1. exchange reaction CuI(g) + SiH(CH3)3(g) → CuH(g) + SiI(CH3)3(g): ωB97X-D3(BJ) newly formed Cu–H bond distance in product 1 1.49 Å, Mayer bond order between the newly bonded Cu and H atoms in the first product 1.02, charge on Cu in the first product from Hirshfeld population analysis 0.20 e, interatomic distance R(Si-I) of the newly created bond in the second product 2.45 Å, Mayer bond order of the second product's new silicon–iodine bond 1.06, partial atomic charge of silicon in the second product (Hirshfeld method) 0.35 e